Calculated properties

Task: estimate the rVV10 result for a 2D sheet of BiI$_{2}$O$_{2}$Y (space group #99) (2-layer stack) (remark: doubtful).
Answer: ionization potential 6.29 eV

Q: What does PET-MAD-S 1.6 (machine-learned potential) give for the (100) surface of AgBaGaGe$_{2}$ (space group #119) (4.6 Å thin film)?
A: The surface energy γ is 0.74 J m⁻².

Task: estimate the DFT-LDA result for arsenic replacing tellurium (site 1 of 4) in MoTe$_{4}$Ti (space group #164) (1 in every 24 substituted).
Answer: mean density of states in a window of roughly ±0.4 eV centred on E$_{F}$ 0.431 states/eV per atom

Task: estimate the r2SCAN meta-GGA result for arsenic replacing selenium in a sheet of vanadium diselenide (1 in every 24 substituted).
Answer: net magnetic moment of the simulation cell (spin only) 13 Bohr magnetons and max. atomic spin moment m$_{s}$ 1.170 Bohr magnetons

Task: estimate the SevenNet-l3i5 (machine-learned potential) result for selenium replacing oxygen (site 2 of 3) in ordered Hg$_{0.25}$Zn$_{0.75}$O (space group #31) (1 in every 16 substituted).
Answer: energy of substitution 1.83 eV

Task: estimate the DFT (PBEsol) result for the (110) surface of AgCl$_{6}$Cs$_{2}$Ga (space group #225) (14.3 Å thin film).
Answer: electron affinity (EA) 5.11 eV

Q: What does r2SCAN+D3(BJ) give for CdH$_{3}$I$_{3}$S (space group #1)?
A: The theoretical direct band gap is 2.664 eV.

Task: estimate the r2SCAN+rVV10 result for nickel metavanadate (space group #38).
Answer: heat of formation -2.14 eV atom⁻¹

Q: What does HSE06 hybrid DFT give for a (10-11)-oriented slab of IrPd$_{2}$Sn$_{4}$ (about 11 Å thick, orientation given in the ordered crystal's axes, with germanium in place of the outermost tin)?
A: The mean density of states in a window of roughly ±0.2 eV centred on E$_{F}$ is 0.313 states/eV per atom.

Q: What does HSE06 hybrid DFT give for tin replacing magnesium (8-fold site) in Ag$_{3}$GaMg$_{4}$ (space group #123) (1 in every 16 substituted) (remark: doubtful)?
A: The energy of substitution is 0.58 eV.

Task: estimate the B3LYP result for a neutral strontium-on-sodium antisite in NaO$_{6}$RuSr$_{2}$ (space group #14) (supercell size: 40 atoms) (remark: doubtful).
Answer: theoretical largest gap near E$_{F}$ 0.763 eV

Q: What does r2SCAN+SOC give for Ir$_{2}$La$_{2}$Ni (space group #12)?
A: The mean density of states in a window of roughly ±0.4 eV centred on E$_{F}$ is 0.613 states/eV per atom.

Q: What does DFT (PBEsol) give for Sb substituting for Hf (next to 6 Se) in a sheet of Hf3Zr2S4Se6 (1 in 6)?
A: The work function φ is 5.80 eV.

Task: estimate the r2SCAN meta-GGA result for the (11-20) surface of BiFrZn (space group #187) (4.7 Å thin film).
Answer: average nearest-neighbor distance ⟨d$_{NN}$⟩ 2.982 Å, extent of the slab's atomic coordinates along the surface normal 3.105 Å and shortest interatomic distance d$_{min}$ 2.582 Å

Q: What does SCAN give for a neutral nitrogen interstitial in Al$_{3}$InN$_{6}$Sc$_{2}$ (space group #164) (supercell size: 48 atoms)?
A: The net magnetic moment of the simulation cell (spin only) is 1 Bohr magnetons and the max. atomic spin moment m$_{s}$ is 0.232 Bohr magnetons.

Task: estimate the HSE06+D3(BJ) result for antimony replacing germanium (next to 1 Ge and 3 P) in AsGe$_{3}$P$_{2}$ (space group #12) (1 in every 18 substituted).
Answer: theoretical largest gap near E$_{F}$ 0.599 eV and theoretical energy gap between occupied and unoccupied states 0.000 eV